{"compound": "CsNO2", "space_group": "P3121", "method": "BSE on r2SCAN", "linear dichroism in N K-edge XAS [Mb]": 2.34, "Bethe-Salpeter exciton binding energy E_b of the first N 1s absorption peak [eV]": 6.9}
{"compound": "trigonal HfZnN2", "space_group": "P3m1", "method": "BSE on r2SCAN", "linear dichroism in N K-edge XAS [Mb]": 2.15, "Bethe-Salpeter exciton binding energy E_b of the first N 1s absorption peak [eV]": 0.5}
{"compound": "monoclinic InMg2PN4", "space_group": "Pc", "method": "BSE on r2SCAN", "linear dichroism in N K-edge XAS [Mb]": 1.79, "Bethe-Salpeter exciton binding energy E_b of the first N 1s absorption peak [eV]": 0.4}
{"compound": "cation-ordered orthorhombic TiZnN2", "method": "BSE on r2SCAN", "linear dichroism in N K-edge XAS [Mb]": 1.32, "Bethe-Salpeter exciton binding energy E_b of the first N 1s absorption peak [eV]": -0.1}
{"compound": "trigonal Ca2CN2F2", "space_group": "P-3m1", "method": "BSE on r2SCAN", "linear dichroism in N K-edge XAS [Mb]": 7.21, "Bethe-Salpeter exciton binding energy E_b of the first N 1s absorption peak [eV]": 2.6}